DFT results

Q: What does DFT (LDA) give for tetragonal HfTiGa₂ (P4/mmm, tetragonal)?
A: The enthalpy of formation is -0.50 eV/atom.

Q: What does DFT-HSE06 give for orthorhombic BaTiF₆ (Cmme, orthorhombic)?
A: The enthalpy of formation is -3.71 eV/atom.